First-principles data

According to DD-r2SCAN, a substitutional Co impurity in diamond cubic Si (spin-polarized, total moment 1 μB at charge state 0 and 2 μB at charge state -1) (remark: may be a broken-symmetry spin state; such barriers missed their lab check, and real ones can be far lower) has an activation barrier for capture of an electron at charge 0, Marcus model of 0.43 eV and a hole capture barrier from Marcus theory (initial charge state -1) of 0.44 eV. According to HSE06 hybrid DFT, an interstitial N atom in monoclinic HfO₂ (space group P2₁/c, monoclinic) (spin-polarized, total moment 1 μB at charge state -2 and 0 μB at charge state -3) (remark: one charge is never the lowest (negative U); the same atoms are lower as another defect; the carrier changes its orbital on the way; the host also self-traps holes; such barriers missed their lab check, and real ones can be far lower) has a hole capture barrier from Marcus theory (initial charge state -3) of 0.21 eV.